Simulation summary

HSE06 predicts that RbCeS2 (space group No. 166) has an ε_inf of 4.27, a RI of 2.07, a refractive index anisotropy (Δn) of 0.216, a reflectance R (hν < Eg) of 0.121 and an electronic polarizability of 14.7 Å³ per formula unit.
r2SCAN and HSE06 gives BaRhSbO6 (space group No. 149) an ε_inf of 4.67, an ε_ion of 7.92, a RI of 2.16, a refractive index anisotropy (Δn) of 0.441, a reflectance R (hν < Eg) of 0.135 and an electronic polarizability of 18.2 Å³ per formula unit.
HSE06 predicts that Gd3NbO7 (space group No. 62) has an ε_inf of 4.29, a RI of 2.07, a refractive index anisotropy (Δn) of 0.039, a reflectance R (hν < Eg) of 0.122 and an electronic polarizability of 18.8 Å³ per formula unit.
r2SCAN+U and HSE06 predicts that SrMn2F6 (space group No. 12) has an ε_inf of 2.06, an ε_ion of 5.61, a RI of 1.44, a refractive index anisotropy (Δn) of 0.018, a reflectance R (hν < Eg) of 0.032 and an electronic polarizability of 8.90 Å³ per formula unit.
r2SCAN and r2SCAN+rVV10 gives Cs3Ho2Br9 (space group No. 167) an ε_inf of 3.13, an ε_ion of 3.66, a RI of 1.77, a refractive index anisotropy (Δn) of 0.004, a reflectance R (hν < Eg) of 0.077 and an electronic polarizability of 49.6 Å³ per formula unit.
HSE06 gives Cd2TeSe (space group P-4m2) an ε_inf of 6.63, a RI of 2.58, a refractive index anisotropy (Δn) of 0.003, a reflectance R (hν < Eg) of 0.194 and an electronic polarizability of 19.6 Å³ per formula unit.
r2SCAN+U and HSE06 gives MgFe2O4 (space group Cmcm) an ε_inf of 5.12, an ε_ion of 26.8, a RI of 2.26, a refractive index anisotropy (Δn) of 0.047, a reflectance R (hν < Eg) of 0.150 and an electronic polarizability of 9.44 Å³ per formula unit. Experiment gives MgFe2O4 (spinel, Fd-3m) a refractive index of 2.35 (at 589 nm).
HSE06 predicts that CaFeV(P2O7)2 (space group No. 1) has an ε_inf of 2.90, a RI of 1.70, a refractive index anisotropy (Δn) of 0.062, a reflectance R (hν < Eg) of 0.067 and an electronic polarizability of 24.3 Å³ per formula unit.
HSE06 predicts that LiGeTaO5 (space group No. 14) has an ε_inf of 3.46, a RI of 1.86, a refractive index anisotropy (Δn) of 0.094, a reflectance R (hν < Eg) of 0.090 and an electronic polarizability of 10.8 Å³ per formula unit.
HSE06 predicts that potassium hexafluoroarsenate (space group No. 166) has an ε_inf of 1.91, a RI of 1.38, a refractive index anisotropy (Δn) of 0.012, a reflectance R (hν < Eg) of 0.026 and an electronic polarizability of 6.27 Å³ per formula unit.
r²SCAN gives Li4SrN2 (space group No. 141) an ε_inf of 5.58, an ε_ion of 6.19, a RI of 2.36, a refractive index anisotropy (Δn) of 0.124, a reflectance R (hν < Eg) of 0.164 and an electronic polarizability of 14.0 Å³ per formula unit.
HSE06 predicts that Ba2ZnSe2F2 (space group P-4m2) has an ε_inf of 4.44, a RI of 2.11, a refractive index anisotropy (Δn) of 0.222, a reflectance R (hν < Eg) of 0.127 and an electronic polarizability of 20.9 Å³ per formula unit.